YV$_{2}$Ru$_{3}$ (P4/mmm), at 12 gigapascals by MACE-MPA-0 (machine-learned potential) -> volume per atom 15 A^3/atom
YPt$_{2}$Ge$_{2}$ (P4/nmm) by DFT (PBEsol) -> volume per atom 18 A^3/atom
In$_{3}$Ga$_{4}$AlP$_{8}$ (Pm) by GFN1-xTB (tight binding) -> volume per atom 23 A^3/atom
C5N4 (R3c) by rev-vdW-DF2 -> volume per atom 14 A^3/atom